r²SCAN+rVV10 predicts that Tl3AgPu2Se6 [C2/m] has a number of 6s electrons per thallium atom in filled states of 1.9, an occupied Tl 6s band center relative to the valence band maximum of -4.27 eV, a number of 6p electrons per thallium atom in filled states of 1.0, a number of 4d electrons per silver atom in filled states of 9.8, an occupied Ag 4d band center relative to the valence band maximum of -3.20 eV and a number of 6d electrons per plutonium atom in filled states of 2.3.
r²SCAN+rVV10 predicts that Cs2NaSnSb2 [Ibam] has a number of 5p electrons per cesium atom in filled states of 6.0, a cesium 5p band centre (filled states only, Fermi level at zero) of -10.23 eV, a number of 5s electrons per tin atom in filled states of 1.7, a tin 5s band centre (filled states only, Fermi level at zero) of -7.12 eV, a number of 5p electrons per tin atom in filled states of 2.3 and a number of 5s electrons per antimony atom in filled states of 1.7.